Simulation summary

According to DFT-HSE06, gallium replacing zinc (GaZn) in ordered Mg0.25Zn0.75Se (P-43m) (an ordered alloy) has a distance from the Ga atom to its nearest neighbour, Se (charge +1) of 2.43 Å and a displacement of the Ga atom from the lattice site (charge +1) of 0.01 Å.